Simulation summary

According to DFT-r2SCAN, Ru6CoNi in Pm-3 has a volume of 13 Å3/atom.
At the EAM (force field) level, intermetallic Pt7Pd2 in P-62m, #189 shows a volume of 15 Å3/atom.
At the N12 level, Cd2Cu4Ge2SeSTe6 in Cm, #8 ((001) plane strained biaxially by -1.5%) shows a volume of 26 Å3/atom.
At the DFT-PBEsol level, Hg3CdS3Se in Amm2, #38 shows a volume of 26 Å3/atom.